Calculated properties

r2SCAN gives Y5MgS6 [C2/m] a mean Bader basin volume (Y) of 15.4 Å³, a mean Bader basin volume (Mg) of 5.7 Å³ and a mean Bader basin volume (S) of 27.5 Å³. r2SCAN predicts that YScAgAl [F-43m] has a mean Bader basin volume (Y) of 16.6 Å³, a mean Bader basin volume (Sc) of 13.2 Å³, a mean Bader basin volume (Ag) of 28.2 Å³ and a mean Bader basin volume (Al) of 30.1 Å³.